Calculated properties

Within rev-vdW-DF2, CCCC(CF2)O adsorbed on Al/Cu-terminated θ-CuAl2(101) (remark: the surface itself rearranges) is found to have a minimum bond length from adsorbed-species carbon to surface aluminum of 1.96 Å, a minimum bond length from adsorbed-species carbon to surface copper of 2.04 Å, a minimum bond length from adsorbed-species oxygen to surface aluminum of 1.76 Å, a longest C-C bond length in the adsorbate of 1.46 Å, an adsorbate C–O bond length of 1.36 Å and a d_max(C-F) within the adsorbate of 1.33 Å.
Within r2SCAN+rVV10//rev-vdW-DF2, the reaction Co(tmeda)Cl2* + Si* → Co(tmeda)Cl* + SiCl* on Si-terminated CoSi2(111) (tmeda: tetramethylethylenediamine) (remark: this method puts whole depositions too far uphill) is found to have a surface reaction energy ΔE, each adsorbate in its own cell of -0.49 eV.
Dissolved Ga in Ni2Si (space group Pnma) (rich limits set by the pure elements or spontaneous vacancies, ignoring other compounds) was studied in PBEsol on r2SCAN geometries (remark: not checked against measurements; this route is in doubt), where its Q_int (equilibrium, Ni-rich, from the most stable site) equals 6.17 eV and its Q_int (equilibrium, Si-rich, from the most stable site) equals 4.30 eV.
A Si dangling bond (backed by two Si and one Ge, a model of the Pb1 centre) near the interface of SiO₂ on biaxially strained Si₀.₇₅Ge₀.₂₅(001) (in-plane lattice constant of Si) (1.0 Å into the Si0.75Ge0.25 from interface 1, total charge 0, reaction: Si• + NH3 → Si-NH2 + H) was studied in RPBE (remark: one path at one site in one model; the bonds that change differ from those named; the released atom ends up bonded, not free; not checked against measurements), where its EIS − E(DB⁰) − E(NH₃, gas) equals 0.72 eV and its energy at the top of the minimum-energy path relative to the unreacted neutral dangling bond and isolated NH₃ equals 2.34 eV.
Within HSE06 (relaxed in HSE06), Cl on O's site in amorphous InGaZnO4 (at an O site originally bonded to Ga at 1.83 Å, In at 2.11 Å, In at 2.18 Å, In at 2.27 Å) (remark: a learned potential made the glass; not checked against measurements; one site in one model; a lower form of another sort isn't counted) is found to have a Fermi level, counted upwards from the conduction band minimum, at which the ion takes two electrons and parts into a neutral O vacancy and a distant ion (charge +1) of -0.43 eV.
The band of the Si-O stretch of OH bonded to Hf and Si (one mode per cell) at the reacting site before the step O-HfCl3* + Me2NNH2 → O-HfCl2(NHNMe2)* + HCl (earlier: HfCl4 binds at O-H and loses Cl as HCl) on alpha-cristobalite SiO₂ (101) surface carrying 4.9 × 10¹⁴ single silanols/cm² (1.6 nm² surface cell) was studied in rev-vdW-DF2 (remark: such values missed their lab check in r2SCAN+rVV10; less sure, as it couples to atoms that were held), where its harmonic vibrational frequency equals 799 cm-1.
Within r2SCAN ΔSCF on r2SCAN+rVV10 geometries, an Al atom (in C3H8AlO2; bonded to 2 O, and to 3 O of the surface) of the adsorbed product of the step O-AlMe(OiPr)* + H2O → O-Al(OH)(OiPr)* + CH4 (earlier: AlMe2(OiPr) monomer binds at O-H and loses Me as CH4) on hydroxylated (0001) surface of α-Al₂O₃ with a bridging OH density of 15.3 nm⁻² (adsorbed at an areal density of 0.73/nm²) (remark: not checked against measurements; the product may have lower forms) is found to have an initial-state part of the Al 2p3/2 shift (relative to Al bonded to O and 2 C in gaseous AlMe2(OiPr)) of -0.80 eV.
Within r2SCAN, an In atom (bonded to 5 O and 1 H; to 6 O without the defect; 2.27 Å from the defect) at an O vacancy holding one H (charge -1; as H on metal; the missing O was bonded to 2 In and 2 Ga; nearest metals Ga at 1.8 Å, In at 2.4 Å, Ga at 2.5 Å, In at 3.1 Å and In at 3.3 Å) in a-In–Ga–Zn–O with cation ratio In:Ga:Zn = 2:3:1 (remark: such values missed their lab check, which had only other elements; a learned potential made the glass; it may ionize in a larger cell; metals trap two of the electrons, and in HSE06 such forms are almost never as stable as charge +1) is found to have a ¹¹⁵In quadrupolar coupling constant C_Q of 123 MHz and a quadrupolar asymmetry parameter ηQ of 0.59.
the reaction SiH3CH3* → CH3* + SiH3* on Si-terminated tetragonal WSi2(112) precovered with 4.0 N(CH3)2 per nm² (1.24 nm² cell) was studied in harmonic transition-state theory on r2SCAN+rVV10//rev-vdW-DF2 (remark: the same calculation in rev-vdW-DF2 missed its lab check on clean surfaces' barriers; the barrier may be too low, as DFT didn't follow the whole path), where its log10 kf(200 °C) in s⁻¹ equals -5.9, its log10 kf(300 °C) in s⁻¹ equals -2.6, its log10 kf(400 °C) in s⁻¹ equals -0.3, its base-10 logarithm of the per-site reverse rate constant in s⁻¹ at 300 °C and unit coverages equals -5.9 and its log10(reaction probability per collision from the gas) at 300 °C, site blocking by the layer ignored equals -15.2.
gaseous LaOBr (name: bromooxolanthanum) was studied in binary-encounter-Bethe (BEB) theory on G0W0 levels//ωB97X-D3(BJ) (remark: not checked against measurements), where its k_ion (Maxwellian electrons, kBT = 2 eV) equals 8e-16 m³/s, its k_ion (Maxwellian electrons, kBT = 3 eV) equals 5.3e-15 m³/s, its k_ion (Maxwellian electrons, kBT = 5 eV) equals 2.7e-14 m³/s and its k_ion (Maxwellian electrons, kBT = 10 eV) equals 1.1e-13 m³/s.
Within HSE06, a Si dangling bond (backed by two C and one O) with added H near the interface of SiO2 on 3C-SiC(001) (0.8 Å into the 3C-SiC from interface 1) (remark: one site in one model; shallow levels aren't counted; a lower structure may be missing) is found to have a stable charge across the gap of 3C-SiC of 0.00 e.
A C atom (bonded to 3 H and C) of intact adsorbed acetic acid on non-crystalline Ta₂O₅ carrying 4.7 OH per nm² of surface (adsorbed at an areal density of 0.79/nm²) was studied in r2SCAN ΔSCF on r2SCAN+rVV10 geometries (remark: its lab check passed, but had no case like this; one small patch, and a learned potential made the glass; the surface is metastable, as it has a lower form; at best metastable, as a reacted form is lower), where its C 1s core-level binding energy (CLBE, from the surface's pre-adsorption vacuum level, aligned to one measured peak) equals 290.49 eV.
Within r2SCAN, a Zn atom (bonded to 3 O; to 4 O without the defect; 2.27 Å from the defect) at an O vacancy (charge 0; the missing O was bonded to 2 In, 1 Ga and 1 Zn; nearest metals Ga at 1.6 Å, In at 1.9 Å, Zn at 2.3 Å, In at 2.7 Å and Ga at 3.0 Å) in a-In–Ga–Zn–O with cation ratio In:Ga:Zn = 1:1:2 (remark: such values missed their lab check; a learned potential made the glass; includes a lasting rearrangement of the glass) is found to have an electric quadrupole interaction constant C_Q(⁶⁷Zn) of 39.3 MHz and a quadrupolar asymmetry parameter ηQ of 0.16.
Within rev-vdW-DF2, a 5-layer stack of InSe in AbbA BccB CaaC BccB AbbA stacking (anion positions in capital letters, lowest atomic plane first) (remark: not checked against measurements; sensitive to the choice of valence shells) is found to have a binding energy per pair of adjacent layers of 15.87 meV/Å².
Within binary-encounter-Bethe (BEB) theory on G0W0 levels//ωB97X-D3(BJ), gaseous SbFCl (name: chlorofluoroantimony) (remark: this method missed its lab check) is found to have a maximum total ionisation cross section by electron impact of 8.73 Å².
Within RPBE, V_O near the SiO₂/Si₀.₅Ge₀.₅(001) interface, Si₀.₅Ge₀.₅ strained to Si (5.7 Å into the amorphous SiO2 from interface 1, total charge 0, reaction: Si-Si + a free H atom → Si• + H-Si, or a bridge of H) (remark: one path at one site in one model; the start is hardly a minimum; not checked against measurements) is found to have a forward energy barrier of 0.04 eV and an energy change of the reaction (products minus reactants) of -1.02 eV.